Computed values

GaSe (gallium selenide), ultrathin sheet by PBE+D3 => mean in-plane Young's modulus of the sheet 67.40 N/m
CsKO in F-43m by WC => computed band gap 1.94 eV
CoCdSi2As2 in R3m by PBEsol => density of states within about 0.2 eV of the Fermi level 0.555 states/eV per atom
GeSiN2O in P1, 52% unlike-species pairs, P1 ordering by MS2 (remark: doubtful: it includes the strain energy of another functional's geometry) => energy relative to the Cm order -3.277 meV/atom
SrHfCu10 in P6/mmm, -1.5% biaxial strain in the (10-10) plane by PBEsol => volume 13.9 Å³ per atom
Pb2HfRuO6 in I4mm by r2SCAN => computed band gap 0.00 eV
marcasite FeS2 in Pnnm, +1.6% uniaxial strain along [001] by PBE0 => computed smallest direct gap 3.450 eV
ordered Hf0.6Zr0.4C in R-3m, ε = +2% along [0001], all other strain components zero by PBEsol => computed band gap 0.00 eV
In2ScBN4 in Cm by LDA => hole mass (harmonic mean over directions) 0.305 m_e
ordered AlP0.875As0.125 in Pmm2, uniaxial strain ∥ [010]: +1% by GFN1-xTB (tight binding) => volume 21.5 Å³ per atom
Cd7Sn in P4/mmm, shear strain of +3% between the [001] and [100] directions by MACE-MPA-0 (machine-learned potential) => energy relative to the unstrained cell -0.166 meV/atom, shear stress -0.073 GPa
CoCu in R-3m by SevenNet-0 (machine-learned potential) => lowest optical phonon at the zone centre (negative if imaginary) 109.4 cm⁻¹
GeSe2 (germanium diselenide), ultrathin sheet, +3.2% in-plane biaxial strain by PBEsol (remark: doubtful: the gap is so narrow that the bands may be crossed or inverted) => computed band gap 0.08 eV
Ti3TaSi4 in Pmmm, ε = -3.6% along [001], all other strain components zero by PBEsol => mean distance to the nearest neighbour 2.536 Å, shortest distance from Ta to its first shell of neighbours 2.577 Å, longest distance from Ta to its first shell of neighbours 2.828 Å
V2S3Se in P-6m2 by LDA => density of states within about 0.4 eV of the Fermi level 0.706 states/eV per atom, spin polarisation near the Fermi level -7.08 %, largest spin moment on one atom 0.503 μB
2H-CuInO2 in P63/mmc, +2.4% shear strain between [11-20] and [0001] by PBE => mean distance to the nearest neighbour 1.937 Å, shortest distance from In to its first shell of neighbours 2.211 Å, longest distance from In to its first shell of neighbours 2.216 Å
Li2PdCd in Fm-3m by PBE (remark: without LO-TO splitting) => highest zone-center phonon frequency 387 cm⁻¹
Ti3TaAl8 in Imm2 by PBE => density of states within about 0.4 eV of the Fermi level 0.466 states/eV per atom
ordered Cd0.25Mg0.75Se0.25Te0.75 in P4/mmm by PW91 => formation energy -0.78 eV per atom
WSe3 (tungsten triselenide) in P4/nmm by BLYP (remark: doubtful) => density of states within about 0.2 eV of the Fermi level 0.314 states/eV per atom
ordered GeS0.25Te0.75 in Pm by r2SCAN+rVV10 => volume 26.0 Å³ per atom
ordered Si0.5Ge0.5 in P3m1 by rVV10 => volume 22.3 Å³ per atom
CsRbPdIBr5 in Imm2 by HSE06@PBE => computed band gap 1.09 eV
YSc2In2N5 in Cm by PBE0+D3(BJ)-ATM => computed band gap 3.28 eV